First-principles data

Within optB88-vdW//rev-vdW-DF2, the reaction 7 [Al(CH3)2Cl]2(g) + ZrF4(g) → ZrAl3(s) + 7 Al(CH3)Cl2(g) + 4 AlF(g) + 21 CH3(g) (remark: this method missed its lab check, putting depositions too far uphill) is found to have an electronic reaction energy of 52.60 eV, a reaction free energy with each gas at 1 bar (200 °C) of 33.16 eV, a reaction free energy with each gas at 1 bar (300 °C) of 29.63 eV and a reaction free energy with each gas at 1 bar (400 °C) of 26.14 eV. Within PBEsol on r2SCAN+rVV10 geometries, a shorted capacitor of wurtzite AlN (0001) between Pt(111) electrodes (8 cation planes thick, fcc Pt strained to fit the film, abrupt single-domain model, with 1 N removed and 1 O added for each outermost cation at its top interface, polarized toward the top interface) (remark: not checked against measurements; an electrode reconstructed) is found to have an out-of-plane electric field in the film (negative if it opposes the polarization) of -13.6 MV/cm. In migration by the vacancy mechanism in TaN (space group P-62m) (on Ta's site, paired with a vacancy of Ta) was studied in PBEsol on r2SCAN geometries (remark: not checked against measurements; may not be converged with the cell's size), where its solute-vacancy binding energy (positive if they attract) equals -0.30 eV. A C atom (in C4H10Ga; bonded to 3 H and C; one of 2 alike) of reacted GaEt3 (split into C4H10Ga (on Al) and C2H5 (on Al)) on bare Al(111) (coverage 0.91 per nm²) was studied in PBEsol ΔSCF on r2SCAN+rVV10 geometries (remark: not checked against measurements; other products may be lower), where its core-level C 1s binding-energy shift (relative to C bonded to 3 H and C in gaseous GaEt3, after adding the adsorbate-free surface's work function) equals -1.51 eV. the reaction (CH3)2NNH2* → CH3N(CH2)NH2* + H* on Rh(111) precovered with 3.0 PF3 per nm² (1.01 nm² cell) was studied in harmonic transition-state theory on rev-vdW-DF2 (remark: this method missed its lab check on clean surfaces' barriers; the barrier may be too high, as the path starts above the reactants' lowest state; the layer rearranges into a higher form than its reference, and a lower one may exist; may be too fast, as any rise to the separated fragments isn't counted), where its log10 of the forward rate constant in s⁻¹ (200 °C) equals 3.4, its log10 of the forward rate constant in s⁻¹ (300 °C) equals 5.2 and its log10 of the forward rate constant in s⁻¹ (400 °C) equals 6.4. Within r2SCAN with HSE06 band edges, Sn on P's site in GaAl3P4 (space group P-43m) (an ordered alloy) (remark: a charge may not be stable; this method missed its lab check) is found to have a highest stable charge of 2 e. Within r²SCAN, Mg interstitial in a-SnO2 (charge: +2, configurational average over supercells) (remark: a learned potential made the glass) is found to have a Bader charge of Mg (at the transition state of migration) of 1.74 e, a net spin moment (at the transition state of migration) of 0.0 μB, a distance from Mg to its nearest atom (at the transition state of migration) of 1.83 Å and a strain energy of the glass (at the transition state of migration) of 3.20 eV. Within rev-vdW-DF2, cyclo[CH(SiH3)CHCHCHCH] adsorbed on Mo/Si-terminated tetragonal MoSi2(110) (remark: some starts fell apart, so it may be short-lived) is found to have a longest C-C bond length within the adsorbate of 1.54 Å. Within LAK on r2SCAN geometries, an O atom (bonded to 3 In; 3.57 Å from the defect) at an O vacancy holding two H (charge 0; as two H on metals; the missing O was bonded to 4 In; nearest metals In at 2.1 Å, In at 2.2 Å, In at 2.4 Å, In at 2.9 Å and In at 3.9 Å) in amorphous In2O3 (remark: such values missed their lab check; a learned potential made the glass) is found to have a quadrupole coupling C_Q of ¹⁷O of 5.21 MHz. A suspended (001)-oriented film, 2.88 nm in thickness, of Al3Hf (space group I4/mmm, tetragonal) (D022-ordered, 13-monolayer slab, Al termination at both surfaces) was studied in PBEsol + non-self-consistent spin-orbit coupling on rescaled r2SCAN geometries, where its density of states at the Fermi level equals 0.349 states/(eV atom). Within r2SCAN+rVV10, the ligand transfer F* + Al(C2H5)3 → C2H5* + AlF(C2H5)2, which hands C2H5 to a top Zr atom (originally bonded to 5 F and 3 O) on m-ZrO2(-111) fluorinated to 18.0 F per nm² (periodic surface cell, 1.33 nm² in area) (remark: not checked against measurements; the starting site has a lower form; the surface is metastable, as it has a lower form) is found to have an energy of the most strongly bound state found (relative to the separated reactants) of -1.93 eV and a reaction energy (from the most strongly bound state found to the separated products) of 2.01 eV. Within HSE06, interstitial O near the interface of monoclinic HfO2(001) on amorphous SiO2 (0.3 Å into the monoclinic HfO2 from interface 2, bonded to 2 O at charge +2, bonded to 2 Hf + 1 Si at charge -2) (remark: one site in one model; this method missed its lab check; includes rebonding) is found to have a mass-weighted displacement ΔQ between the charge states (0/-2) of 9.5 amu^½ Å.